Computed values

We ran DFT (PBE) on Zr2LaNaO6 (Pmma) (ordered Pmma structure with 33% unlike-atom pairs) and found that its energy relative to the ordered Imm2 structure is -24.27 meV per atom.

When TiNbVN3 (C2/c) is calculated with DFT (PBEsol) (remark: doubtful: it includes the strain energy of another functional's geometry), the energy relative to the ordered Imm2 structure is -0.479 meV per atom.

We ran PET-OMat-S (machine-learned potential) on Zn2MgS3 (Cc) and found that its energy relative to the ordered Imm2 structure is -0.299 meV per atom.

When NbTaTiN3 (C2/m) is calculated with SCAN (remark: doubtful: it includes the strain energy of another functional's geometry), the energy relative to the ordered Imm2 structure is 4.052 meV per atom.

We ran DFT-LDA on Al3P2As (Cm) (remark: doubtful: it includes the strain energy of another functional's geometry) and found that its energy relative to the ordered Imm2 structure is 1.752 meV per atom.

We ran r2SCAN+SOC on AlGaInP3 (C222) (remark: doubtful: it includes the strain energy of another functional's geometry) and found that its energy relative to the ordered Imm2 structure is 0.641 meV per atom.

When Cd3SSe2 (Cc) is calculated with DFT (PBE), the energy relative to the ordered Imm2 structure is -0.293 meV per atom.

We ran DFT (r2SCAN) on Al2ScGaO6 (Pmma) (ordered Pmma structure with 33% unlike-atom pairs) and found that its energy relative to the ordered Imm2 structure is -2.146 meV per atom.

We ran revPBE on SnGe2C3 (Cc) (Cc-ordered) (remark: doubtful: it includes the strain energy of another functional's geometry) and found that its energy relative to the ordered Imm2 structure is -1.614 meV per atom.

When InScAlN3 (C2/c) (ordered C2 structure with 71% unlike-atom pairs) is calculated with vdW-DF-C09 (remark: doubtful: it includes the strain energy of another functional's geometry), the energy relative to the ordered Imm2 structure is -4.001 meV per atom.

When ordered Sr3Si0.5Ge0.5O (Pmma) (ordered Pmma structure with 67% unlike-atom pairs) is calculated with DFT (PBE), the energy relative to the ordered Imm2 structure is -0.032 meV per atom.

When TaZrAlC3 (C2/c) is calculated with DFT-LDA (remark: doubtful: it includes the strain energy of another functional's geometry), the energy relative to the ordered Imm2 structure is 7.564 meV per atom.